DFT results

EuPaO4 (R-3m) | r²SCAN | first-neighbor distance r(Pa–O): 2.17 Å | first-neighbor distance r(Eu–O): 2.42 Å
monoclinic Cu<sub>2</sub>UO<sub>2</sub>(AsO<sub>4</sub>)<sub>2</sub> (C2/m, monoclinic) | r²SCAN | absolute local spin moment on Cu including SOC: 0.69 μB
TiV5Au2 (P-4m2) | r²SCAN | formation energy per atom: -0.17 eV per atom
hexagonal Ni<sub>2</sub>Cu<sub>3</sub>Al<sub>3</sub> (P-62m, hexagonal) | r²SCAN | average Bader volume per Ni atom: 18.4 Å^3 | average Bader volume per Cu atom: 14.3 Å^3 | average Bader volume per Al atom: 6.2 Å^3
monoclinic RbFeH<sub>4</sub> (C2/m, monoclinic) | r²SCAN | energy offset ΔE to the next same-spin valence band: 0.19 eV
cubic Sr<sub>11</sub>In<sub>7</sub> (Fm-3m, cubic) | r²SCAN | number of electrons in occupied 5s states per In atom: 1.5 | band center ε_5s − E<sub>F</sub> of occupied In states: -4.94 eV | number of electrons in occupied 5p states per In atom: 3.1 | band center ε_5p − E<sub>F</sub> of occupied In states: -1.16 eV
hexagonal Zr<sub>2</sub>Fe<sub>3</sub>Rh (P6<sub>3</sub>/mmc, hexagonal) | r²SCAN | interband contribution to ε<sub>2</sub> at 0.5 eV: 58 | interband contribution to ε<sub>2</sub> at 0.75 eV: 66 | interband contribution to ε<sub>2</sub> at 1 eV: 56 | interband contribution to ε<sub>2</sub> at 1.25 eV: 53 | interband contribution to ε<sub>2</sub> at 1.5 eV: 45 | interband contribution to ε<sub>2</sub> at 2 eV: 29
triclinic C<sub>14</sub>H<sub>8</sub>O<sub>2</sub>N<sub>2</sub>Br<sub>2</sub> (P-1, triclinic) | r2SCAN+rVV10 | E(VB) − E(VB−1): 0.19 eV